{"formula": "TiTaMoAl", "sg": "P4mm", "case": "(110) slab, 6.9 Å thick layer", "xc": "rev-vdW-DF2", "electron work function [eV]": 4.94}
{"formula": "Fe₂CoPd₃", "sg": "P4/mmm", "case": "(110) slab, 5.6 Å thick layer", "xc": "HSE", "remark": "doubtful: the cells may be in different spin or electronic states, so their differences needn't come from the stated change", "electron work function [eV]": 4.36}